amorphous Al2O3 with 7.2 OH per nm², N atom (in a molecule with no bond to the surface; bonded to 2 C and Si; accepting an H bond from O) of intact adsorbed SiH3(NiPr2), coverage 0.90 per nm² | r²SCAN+rVV10 (remark: one small patch, and a learned potential made the glass; the surface is metastable, as it has a lower form) | shortest N–C bond 1.49 Å | longest N–C bond length 1.50 Å | N-Si bond distance 1.75 Å | d(H···A) of the H-bond accepted from O 1.76 Å | perpendicular height above the outermost heavy atom of the adsorbate-free substrate 1.1 Å